Computed values

## amorphous Al2O3 with 7.2 OH/nm², tetrakis(dimethylamido)hafnium adsorbed on a full inhibitor layer of acetylacetone (enol) (bound by Hacac + OH* → C5H7O2* + H2O; 3.6 per nm²), less one molecule per cell,, 1.11 nm² cell
transition-state theory on r²SCAN+rVV10 results
remark: not checked against measurements; one patch of a glass that a learned potential made; the slab has a lower form; with estimated vibrations
Arrhenius activation energy for molecular desorption (250 °C): 0.69 eV
lg(A/s⁻¹) for desorption of the undissociated molecule, T = 250 °C: 19.1
log10 of the first-order rate constant for molecular desorption in s⁻¹ at 150 °C: 10.9
log10 of the first-order rate constant for molecular desorption in s⁻¹ at 250 °C: 12.4

## removal of one oxygen atom from an isolated TeO2Cl2 molecule to leave TeOCl2
r²SCAN-D4//ωB97X-D3(BJ) results
remark: not checked against measurements
bond dissociation energy D_0: 2.10 eV

## amorphous SiO2 with 4.1 OH per nm², Mo(C6H6)2 adsorbed on a full inhibitor layer of bis(dimethylamino)dimethylsilane (bound by SiMe2(NMe2)2 + H* → SiC4H12N* + C2H7N; 2.1 per nm²), less one molecule per cell,, 1.45 nm² cell, gas at 10 Pa
transition-state theory on HSE06-D3(BJ)//r²SCAN+rVV10 results
remark: not checked against measurements; a structure isn't fully relaxed; one patch of a glass that a learned potential made; the reference layer relaxed to a lower form; the slab has a lower form; with estimated vibrations
log10(θ) at adsorption-desorption equilibrium for the intact molecule, 250 °C, reactions ignored: -5.7

## amorphous InGaZnO_x (In/Ga/Zn molar ratio 5/1/6), Zn atom (bonded to 4 O; to 5 O without the defect; 3.66 Å from the defect) at interstitial H (charge +1; as a hydroxyl; nearest metals Zn at 2.2 Å, Zn at 2.5 Å, In at 2.6 Å, In at 2.7 Å and Ga at 2.9 Å)
DFT-r2SCAN results
remark: not checked against measurements; a learned potential made the glass; without the cell's charged background, about 0.2 eV higher per unit of positive charge; with the core hole its sign may differ
initial-state contribution to the Zn 1s binding energy shift from the average over Zn atoms in the defect-free film: 0.03 eV
defect-induced initial-state shift in the Zn 1s binding energy of the same atom: 0.22 eV

## pristine platinum (111) surface, one impact of a neutral 6.8 eV Xe atom, incident at 45° from the normal, on a line that passes 1.59 Å from Pt at the top and 1.69 Å from Pt at the top, slab at 0 K
r²SCAN molecular dynamics results
remark: not checked against measurements; one trajectory, not a mean
final number of broken substrate bonds: 0.00

## gas-phase negative ion formation via e⁻ + RuOCl4 → RuOCl3 + Cl⁻
r²SCAN-D4//ωB97X-D3(BJ) results
remark: not checked against measurements
thermochemical threshold Eth(0 K): -1.83 eV

## amorphous In-Ga oxide (In:Ga = 2:1), O atom (bonded to 2 In and 2 Ga at 1.89 to 2.23 Å), defect-free, quenched sample 2
LAK on r²SCAN geometries results
remark: such values missed their lab check; a learned potential made the glass
oxygen-17 quadrupolar coupling C_Q: -1.44 MHz

## Si(100) (2×1) surface with two H per dimer, one on each dimer atom, reaction Si-H* + Ir(acac)3 → Si-Ir(acac)2* + Hacac (ligand exchange on a hydrogen-ended surface), 1.18 nm² cell
r²SCAN+rVV10 results
remark: crowded by its periodic images
zero-point correction to Ea from the adsorbed state: -0.05 eV

## gaseous HNiPr2, name: diisopropylamine
ωB97M-V//ωB97X-D3(BJ) results
nitrogen 2p content of the orbital vacated by vertical electron removal: 70 %
carbon 2p content of the orbital vacated by vertical electron removal: 12 %
hydrogen 1s content of the orbital vacated by vertical electron removal: 11 %
nitrogen 2s content of the orbital vacated by vertical electron removal: 4 %
hole-orbital RMS radius (vertical ionisation): 1.5 angstrom

## CH3NC adsorbed on Rh(111)
rev-vdW-DF2 results
adsorbate net charge from Bader charge analysis: -0.21 e
ΔΦ (after minus before adsorption) at one adsorbate per 1.01 nm²: -0.52 eV
highest harmonic vibrational frequency of the adsorbate: 3017 cm-1

## the reaction Rh(acac)(CO)2(g) → Rh(s) + 13/4 C(s) + 2 CO2(g) + 7/4 CH4(g), acac: acetylacetonate
optB88-vdW//rev-vdW-DF2 results
remark: this method missed its lab check, putting depositions too far uphill
ΔEel for the reaction: -2.48 eV
Gibbs reaction energy at 200 °C, all gases at 1 bar each: -4.07 eV
Gibbs reaction energy at 300 °C, all gases at 1 bar each: -4.38 eV
Gibbs reaction energy at 400 °C, all gases at 1 bar each: -4.67 eV

## an O vacancy near the interface of amorphous HfO2 on amorphous InGaZnO4, 2.4 Å into the amorphous InGaZnO4 from interface 1
DFT-r2SCAN results
remark: one site in one model; one charge is only metastable; the glass itself may hold the carrier; includes a wider rearrangement of the stack; the same calculation in HSE06 missed its lab check
thermodynamic charge-state transition energy (+1/0) measured from the valence band top of amorphous InGaZnO4: 1.53 eV

## the aqueous reaction H2O2 + GeHF2(SiH3) → H2O + GeF2(OH)(SiH3), undissociated molecules at 1 mol/L in pure water, no explicit solvent
r²SCAN-D4/SMD//B3LYP-D4 results
remark: checked against only a few measurements
reaction free energy at 25 °C: -381.1 kJ/mol

## SiF3CH3(ads) → CH3(ads) + SiF3(ads) on δ-Ni2Si(100) with Ni termination, axes b < a < c
RPBE//rev-vdW-DF2 results
transition-state level on the energy profile, with the gas-phase reactant as zero: 1.15 eV

## oxygen vacancy in amorphous In–Zn–O (In:Zn = 1:3), 153-atom sample no. 5
DFT-HSE06 results
remark: a learned potential made the glass; not checked against measurements
percolation threshold energy for long-range hopping above the most stable site, charge state +2: 1.31 eV

## Ru/o-Hf0.5Zr0.5O2/Ru stack in short circuit ((111)-oriented Pca2_1 film, (0001)-oriented metal), 6 cation planes thick, ordered alloy, hcp Ru strained to fit the film, abrupt single-domain model, polarization counted from cubic fluorite, with 1/2 O added and 1/2 H added for each outermost cation at its top interface, polarized toward the top interface
TASK on r²SCAN+rVV10 geometries results
remark: not checked against measurements; the film became distorted at an interface
out-of-plane electric field in the film (negative when opposite to the polarization): 4.9 MV/cm

## unsaturated bond on a Si atom bonded to three other Si atoms, close to the interface of SiO2 on Si(001), model 3, 0.8 Å into the Si from interface 2, total charge 0, reaction: Si• + H2 → Si-H + H
DFT-HSE06 results
remark: one path at one site in one model; this method missed its lab check
EIS − E(DB⁰) − E(H2, gas): 0.30 eV
energy at the top of the minimum-energy path relative to the unreacted neutral dangling bond and isolated H2: 1.38 eV
reaction energy at infinite separation of reactants and products: 1.17 eV

## Ru (space group P63/mmc), in compression along [0001], other stresses relaxed
DFT-r2SCAN results
smallest eigenvalue ρv² of the acoustic tensor under 14% compressive strain: 38.8 GPa

## amorphous InGaZnO4 with a low mass density of 4.75 g cm⁻³, O atom (bonded to 2 In, 1 Ga and 1 Zn; 2.68 Å from the defect) at an O vacancy (charge 0; the missing O was bonded to 1 In, 1 Ga and 2 Zn; nearest metals Zn at 2.1 Å, Ga at 2.2 Å, In at 2.3 Å, Zn at 2.4 Å and Zn at 3.0 Å)
DFT-r2SCAN results
remark: not checked against measurements; a learned potential made the glass; with the core hole its sign may differ
initial-state contribution to the O 1s binding energy shift from the average over O atoms in the defect-free film: -0.04 eV
defect-induced initial-state shift in the O 1s binding energy of the same atom: 0.21 eV

## gaseous BH2Ph, name: phenylborane
ωB97M-V//ωB97X-D3(BJ) results
remark: not checked against measurements
vertical ionization energy: 9.41 eV
adiabatic ionisation potential (AIP): 9.12 eV
vertical EA: 0.30 eV
EA_ad: 0.45 eV
E(neutral) − E(anion) at the anion's equilibrium geometry: 0.47 eV

## clean (0001) surface of cobalt, reaction [C6H5N]H* + Ru(EtCp)2 → [C6H5N]Ru(EtCp)* + EtCpH (Ru(EtCp)2 = bis(ethylcyclopentadienyl)ruthenium) at a full inhibitor layer of aniline (bound by aniline → C6H6N* + ½ H2; 2.0 per nm²), less one molecule per cell,, 1.47 nm² cell
r²SCAN+rVV10 results
Bader net atomic charge of the reacting N at the saddle point: -1.17 e
Bader net atomic charge of the reacting H at the saddle point: 0.30 e
Bader net atomic charge of the reacting Ru at the saddle point: 0.75 e
Bader net atomic charge of the reacting C at the saddle point: -0.17 e

## wurtzite-type AlN doped with zinc on 4.17% of the cation sites and oxygen on 4.17% of the anion sites, stress-free, one quasi-random Al46Zn2N46O2 cell
DFT-HSE06 results
remark: the same calculation in r2SCAN+rVV10 missed its lab check
thickness-extensional coupling factor squared, k_t²: 7.0 %

## β-Si3N4(0001) with 6.0 NH2 and 6.0 NH per nm², reaction N-H* + W(NtBu)2(NMe2)2 → N-W(NtBu)2(NMe2)* + HNMe2 (first ligand exchange), 1.50 nm² cell
RPBE//r²SCAN+rVV10 results
remark: r2SCAN+rVV10 missed its lab check on barriers
Ea (relative to the adsorbed state): 1.99 eV
ΔE‡ measured from the infinitely separated reactants: 2.54 eV
Ea,rev (from adsorbed products): 0.59 eV
overall energy barrier including desorption (largest rise from any state to a later one): 2.54 eV

## reaction MoOCl4(g) → Mo(s) + 2 Cl2(g) + 1/2 O2(g)
CCSD(T) with measured sublimation enthalpies results
ΔrH(298 K): 5.59 eV